DFT results

With DFT-r2SCAN, we obtain for AuSc$_{6}$As$_{2}$Se$_{3}$ in C2/m, no. 12 an interband ε$_{2}$ averaged over 800–2500 nm of 23. With DFT-r2SCAN, we obtain for C49 TiSi2 in Cmcm an interband ε$_{2}$ averaged over 800–2500 nm of 24. With DFT-r2SCAN, we obtain for Ir$_{6}$HfSc in P4/mmm, no. 123 an interband ε$_{2}$ averaged over 800–2500 nm of 46. With DFT-r2SCAN, we obtain for Au$_{2}$Th$_{3}$Si$_{4}$ in C2/m, no. 12 an interband ε$_{2}$ averaged over 800–2500 nm of 39. Calculations on AgPd$_{5}$Ge in P4/mmm, no. 123 with DFT-r2SCAN yield an interband ε$_{2}$ averaged over 800–2500 nm of 34. With DFT-r2SCAN, we obtain for SrPd9Ge3 in C2/m an interband ε$_{2}$ averaged over 800–2500 nm of 42. With DFT-r2SCAN, we obtain for Pt$_{2}$Pd$_{7}$Ba$_{3}$ in R-3m, no. 166 an interband ε$_{2}$ averaged over 800–2500 nm of 30. With DFT-r2SCAN, we obtain for ZnIr$_{5}$Sc$_{4}$ in P4/mmm, no. 123 an interband ε$_{2}$ averaged over 800–2500 nm of 43. With DFT-r2SCAN, we obtain for ZnNi$_{3}$Si$_{5}$ in C2/c, no. 15 an interband ε$_{2}$ averaged over 800–2500 nm of 22. With DFT-r2SCAN, we obtain for ZnAu$_{14}$Mg in P4/mmm, no. 123 an interband ε$_{2}$ averaged over 800–2500 nm of 20. With DFT-r2SCAN, we obtain for As$_{3}$P in Cmcm, no. 63 an interband ε$_{2}$ averaged over 800–2500 nm of 37. Calculations on Nb2VRu3 in Pmma with DFT-r2SCAN yield an interband ε$_{2}$ averaged over 800–2500 nm of 52.